Computed values

[the study of doping limits (r2SCAN+rVV10, against HSE06's band edges)] Sr7PbS8 (space group Fm-3m, no. 225): VBM-referenced Fermi energy at the hole-doping limit = -0.39 eV, n-type doping limit (E_CBM − E_F) = 0.81 eV
[the study of doping limits (r2SCAN, against HSE06's band edges)] AgCu2PSe4 (space group I-4): VBM-referenced Fermi energy at the hole-doping limit = -0.76 eV, n-type doping limit (E_CBM − E_F) = 0.66 eV
[the study of doping limits (r2SCAN, against HSE06's band edges)] Na8Mg9Al6SiP16 (space group P1): VBM-referenced Fermi energy at the hole-doping limit = 0.80 eV, n-type doping limit (E_CBM − E_F) = 0.90 eV, lower of the n-type and p-type doping limits = 0.80 eV
[the study of doping limits (r2SCAN, against HSE06's band edges)] copper aluminium ditelluride (CuAlTe2) (space group I-42d, no. 122): VBM-referenced Fermi energy at the hole-doping limit = -0.30 eV, n-type doping limit (E_CBM − E_F) = 1.31 eV
[the study of doping limits (r2SCAN+rVV10, against HSE06's band edges)] AuIn5Se8 (space group P-42m, no. 111): VBM-referenced Fermi energy at the hole-doping limit = 0.60 eV
[the study of doping limits (r2SCAN+rVV10, against HSE06's band edges)] Li2CdSnSe4 (space group I-42m, no. 121): VBM-referenced Fermi energy at the hole-doping limit = 0.75 eV, n-type doping limit (E_CBM − E_F) = 0.31 eV, lower of the n-type and p-type doping limits = 0.31 eV
[the study of doping limits (r2SCAN+rVV10, against HSE06's band edges)] LuZnAsO (space group R-3m, no. 166): VBM-referenced Fermi energy at the hole-doping limit = -1.03 eV, n-type doping limit (E_CBM − E_F) = 0.49 eV
[the study of doping limits (r2SCAN, against HSE06's band edges)] zinc orthogermanate (Zn2GeO4) (space group R-3, no. 148): VBM-referenced Fermi energy at the hole-doping limit = 1.39 eV, n-type doping limit (E_CBM − E_F) = -0.79 eV
[the study of doping limits (r2SCAN, against HSE06's band edges)] ordered AlAs0.5P0.5 (space group P3m1, no. 156): VBM-referenced Fermi energy at the hole-doping limit = -0.53 eV, n-type doping limit (E_CBM − E_F) = -0.34 eV, larger of the n-type and p-type doping limits = -0.34 eV
[the study of doping limits (r2SCAN, against HSE06's band edges)] chalcopyrite-type CuPN2: VBM-referenced Fermi energy at the hole-doping limit = -1.37 eV, n-type doping limit (E_CBM − E_F) = 2.32 eV, larger of the n-type and p-type doping limits = 2.32 eV
[the study of doping limits (r2SCAN, against HSE06's band edges)] LuAu7Sc6O14 (space group P6_3/m, no. 176): VBM-referenced Fermi energy at the hole-doping limit = -1.25 eV, n-type doping limit (E_CBM − E_F) = 2.04 eV
[the study of doping limits (r2SCAN, against HSE06's band edges)] CsScSe2 (space group R3m, no. 160): VBM-referenced Fermi energy at the hole-doping limit = -0.20 eV, n-type doping limit (E_CBM − E_F) = 0.28 eV, larger of the n-type and p-type doping limits = 0.28 eV
[the study of doping limits (r2SCAN, against HSE06's band edges)] Pb4HfTi3O12 (space group I4mm, no. 107): VBM-referenced Fermi energy at the hole-doping limit = 0.59 eV, n-type doping limit (E_CBM − E_F) = 0.89 eV
[the study of doping limits (r2SCAN, against HSE06's band edges)] MgZn3TeS3 (space group R3m, no. 160): VBM-referenced Fermi energy at the hole-doping limit = -1.07 eV, n-type doping limit (E_CBM − E_F) = -0.03 eV
[the study of doping limits (r2SCAN, against HSE06's band edges)] KNaTa2O6 (space group R3, no. 146): VBM-referenced Fermi energy at the hole-doping limit = 1.06 eV, n-type doping limit (E_CBM − E_F) = -0.74 eV
[the study of doping limits (r2SCAN, against HSE06's band edges)] wurtzite-derived zinc antimony nitride: VBM-referenced Fermi energy at the hole-doping limit = 1.04 eV, n-type doping limit (E_CBM − E_F) = -0.86 eV
[the study of doping limits (r2SCAN, against HSE06's band edges)] CsPmO2 (space group P6_3/mmc, no. 194): VBM-referenced Fermi energy at the hole-doping limit = 0.67 eV, n-type doping limit (E_CBM − E_F) = 0.61 eV
[the study of doping limits (r2SCAN+rVV10, against HSE06's band edges)] SrLaInSeS3 (space group Pnma, no. 62): VBM-referenced Fermi energy at the hole-doping limit = 1.05 eV, n-type doping limit (E_CBM − E_F) = 0.53 eV, lower of the n-type and p-type doping limits = 0.53 eV
[the study of doping limits (r2SCAN, against HSE06's band edges)] NaLi4CuAs2 (space group R3m, no. 160): VBM-referenced Fermi energy at the hole-doping limit = -1.05 eV, n-type doping limit (E_CBM − E_F) = 2.04 eV
[the study of doping limits (r2SCAN+rVV10, against HSE06's band edges)] CdInAsTe (space group Pmn2_1, no. 31): VBM-referenced Fermi energy at the hole-doping limit = 0.09 eV, n-type doping limit (E_CBM − E_F) = -0.53 eV
[the study of doping limits (r2SCAN+rVV10, against HSE06's band edges)] tungsten sulfide selenide (WSeS) (space group Cm, no. 8): VBM-referenced Fermi energy at the hole-doping limit = -1.73 eV, n-type doping limit (E_CBM − E_F) = -0.90 eV
[the study of doping limits (r2SCAN+rVV10, against HSE06's band edges)] K2CuVSe4 (space group Fddd, no. 70): VBM-referenced Fermi energy at the hole-doping limit = -0.42 eV, n-type doping limit (E_CBM − E_F) = -0.15 eV
[the study of doping limits (r2SCAN, against HSE06's band edges)] Cs11NaMg2Ge16 (space group P2_1, no. 4): VBM-referenced Fermi energy at the hole-doping limit = 1.01 eV, n-type doping limit (E_CBM − E_F) = 0.74 eV, lower of the n-type and p-type doping limits = 0.74 eV
[the study of doping limits (r2SCAN, against HSE06's band edges)] Al2Si6C7O (space group Pmc2_1, no. 26): VBM-referenced Fermi energy at the hole-doping limit = 0.17 eV, n-type doping limit (E_CBM − E_F) = 1.40 eV, lower of the n-type and p-type doping limits = 0.17 eV